First-principles data

Calculations on a C atom (in C4H10Al; bonded to 2 H, C and Al; C-C 1.53 Å, C-Al 1.98 Å) of reacted AlEt3 (split into C4H10Al (on Co) and C2H5 (on Co)) on bare Co(0001) (coverage 1.19 per nm²) with r2SCAN ΔSCF on r2SCAN+rVV10 geometries (remark: its lab check passed, but had no case like this; other products may be lower; the hole is probably overscreened in this small cell) yield a binding energy of the C 1s photoemission line (zero at the Fermi level, calibrated using one measured line) of 283.51 eV. Calculations on gaseous MoCl2I (name: dichloroiodomolybdenum) with PBE0-D3(BJ)//ωB97X-D3(BJ) (remark: not checked against measurements; probably a little low, as the bonds to iodine come out too short) yield a vertical electron affinity of 1.99 eV and a VDE (anion) of 3.08 eV.